First-principles data

- HfPdSi in P-62m: r2SCAN meta-GGA intensity reflection coefficient at 450 nm 46 %, intensity reflection coefficient at 550 nm 47 %, intensity reflection coefficient at 633 nm 49 %, intensity reflection coefficient at 650 nm 49 %
- YRh2Sn in I4/mmm: r2SCAN meta-GGA intensity reflection coefficient at 450 nm 45 %, intensity reflection coefficient at 550 nm 44 %, intensity reflection coefficient at 633 nm 54 %, intensity reflection coefficient at 650 nm 55 %